Calculated properties

Q: What does DFT (r2SCAN) give for Au5Pt4 (I4/mmm)?
A: The total magnetic moment per atom is 0.0 μB/atom.

Q: What does vdW-DF-cx give for AlTl2Ca7O2 (Cmmm)?
A: The total magnetic moment per atom is 0.0 μB/atom.

Task: estimate the r²SCAN+U result for CrPrTeO6 (P-31c) (remark: 4f moments left out).
Answer: total magnetic moment per atom 0.0 μB/atom

Q: What does DFT (r2SCAN) give for Mn7F16 (C2/m) (remark: the magnetic order is undecided)?
A: The total magnetic moment per atom is 1.0 μB/atom.

Task: estimate the r²SCAN+rVV10 result for α-sodium vanadium trioxide.
Answer: total magnetic moment per atom 0.0 μB/atom

Task: estimate the DFT (r2SCAN) result for ZrGa5La3O14 (P321).
Answer: total magnetic moment per atom 0.0 μB/atom

Q: What does hybrid DFT (HSE06) give for NbNaS2 (P6_3/mmc)?
A: The total magnetic moment per atom is 0.0 μB/atom.

Task: estimate the DFT (r2SCAN) result for Er4LiGe4 (Pnma) (remark: 4f moments left out).
Answer: total magnetic moment per atom 0.0 μB/atom

Task: estimate the DFT (PBEsol) result for Cu2BaKTe4 (I4mm).
Answer: total magnetic moment per atom 0.0 μB/atom

Q: What does DFT (r2SCAN) give for Al3AuNb2 (P6_3/mmc)?
A: The total magnetic moment per atom is 0.0 μB/atom.

Q: What does DFT (r2SCAN) give for Sc5TeSe5 (C2/m)?
A: The total magnetic moment per atom is 0.0 μB/atom.

Task: estimate the r²SCAN+rVV10 result for Bi4Na2O7 (C2/c).
Answer: total magnetic moment per atom 0.0 μB/atom

Task: estimate the DFT (r2SCAN) result for RuAs12O20 (I23).
Answer: total magnetic moment per atom 0.0 μB/atom

Q: What does DFT (r2SCAN) give for Pd5Au3 (C222) (remark: the magnetic order is undecided)?
A: The total magnetic moment per atom is 0.1 μB/atom.

Task: estimate the DFT (r2SCAN) result for In2Ir4EuGe4 (I-42m).
Answer: total magnetic moment per atom 0.0 μB/atom

Task: estimate the DFT (r2SCAN) result for AgAsS (Pnma).
Answer: total magnetic moment per atom 0.0 μB/atom

Task: estimate the DFT (PBEsol) result for Tm4BS3 (R-3m) (remark: 4f moments left out; the magnetic order is undecided).
Answer: total magnetic moment per atom 0.1 μB/atom

Task: estimate the DFT (r2SCAN) result for Ga4Mg7 (P-6m2).
Answer: total magnetic moment per atom 0.0 μB/atom

Q: What does DFT (r2SCAN) give for Tm3NdS6 (P2_1/m) (remark: 4f moments left out)?
A: The total magnetic moment per atom is 0.0 μB/atom.

Q: What does hybrid DFT (HSE06) give for Be2CaSe3 (Cc)?
A: The total magnetic moment per atom is 0.0 μB/atom.

Q: What does r²SCAN+rVV10 give for SiTe2 (Ibam)?
A: The total magnetic moment per atom is 0.0 μB/atom.

Q: What does DFT (r2SCAN) give for AlCrHf (Amm2)?
A: The total magnetic moment per atom is 0.4 μB/atom.

Q: What does r²SCAN+rVV10 give for Ca3Au2Bi (P-3m1)?
A: The total magnetic moment per atom is 0.0 μB/atom.

Task: estimate the r²SCANh result for Si2BP (I-42d).
Answer: total magnetic moment per atom 0.0 μB/atom

Q: What does DFT (r2SCAN) give for Fe5Ni7 (P4/mmm)?
A: The total magnetic moment per atom is 1.6 μB/atom.

Q: What does vdW-DF3-opt2 give for Zn2SiTe4 (I-42m)?
A: The total magnetic moment per atom is 0.0 μB/atom.

Q: What does DFT (r2SCAN) give for Zn3Ag (P-6m2)?
A: The total magnetic moment per atom is 0.0 μB/atom.

Q: What does r²SCAN+rVV10 give for Hg4K3F12 (Im-3)?
A: The total magnetic moment per atom is 0.0 μB/atom.

Task: estimate the r²SCAN+rVV10 result for Sn2Zn2SbP3 (C2).
Answer: total magnetic moment per atom 0.0 μB/atom

Q: What does hybrid DFT (HSE06) give for ordered Ta0.5Nb0.5O2 (I4_1md)?
A: The total magnetic moment per atom is 0.0 μB/atom.

Q: What does r²SCAN+rVV10 give for ordered ZnTe0.8S0.2 (P3m1)?
A: The total magnetic moment per atom is 0.0 μB/atom.

Task: estimate the r²SCAN+rVV10 result for BiSb3Te6 (Pm).
Answer: total magnetic moment per atom 0.0 μB/atom